Computed values

compound	case	theory	remark	potential energy (relative to the slab at rest and the projectile far away) [eV]
Cu(111) without adsorbates	one impact of a neutral 25 eV O atom, θ = 0°, trajectory passing 0.71 Å from one outermost Cu and 1.90 Å from a second outermost Cu, substrate at 0 K, snapshot at the projectile's peak force	RPBE on r²SCAN geometries	not checked against measurements; one trajectory, not a mean	11.03